We ran r²SCAN+rVV10 on ZnGe2I6 (space group P-3m1) and found that its ρ is 5.24 g/cm3, its formation energy with respect to competing phases is 40 meV/atom and its energy of cohesion is 2.45 eV/atom.
We ran r²SCAN+rVV10 on K₁₄Zn₃As₆O (space group R3̄) and found that its atomic volume is 33.9 Å^3/atom.
We ran DFT (r2SCAN) on the (112) surface plane of ZnBeSnSiN₄ (space group I4̄) (remark: may be polar) and found that its γ_surf is 2.51 J/m^2.
When the (0001) surface plane of W₂OsN (space group P6̄m2) is calculated with DFT (PBEsol), the work function Φ is 5.78 eV.
When the (11-22) surface of Zr2O2Te (space group P-3m1) is calculated with DFT (r2SCAN) (remark: perhaps lowered by a distortion), the γ_surf is 0.38 J/m^2.
We ran DFT (r2SCAN) on the (112) surface plane of Zn₂BeWN₄ (space group I4̄) and found that its γ_surf is 1.52 J/m^2.
When the (110) surface plane of ZnInGaON₂ (space group Cc) is calculated with DFT (r2SCAN), the γ_surf is 1.35 J/m^2.
When LiCa₃AlAs₂Se₂ (space group P2/m) is calculated with DD-r²SCANH with spin-orbit coupling, the calculated VBM–CBM gap is 2.08 eV.
We ran hybrid DFT (HSE06) on langasite-type BNGS and found that its calculated min. direct gap is 5.31 eV.
When Zr₅Ir₃Au₇ (space group Imm2) is calculated with DFT (r2SCAN), the formation energy from the elements is -0.67 eV/atom.
We ran DFT (r2SCAN) on the (112) surface of Li2Pt2Ga3Si (space group P-4m2) and found that its γ_surf is 0.74 J/m^2.
We ran DFT (r2SCAN) on Sc₁₃S₁₆ (space group R3̄m) and found that its atomic volume is 19.8 Å^3/atom.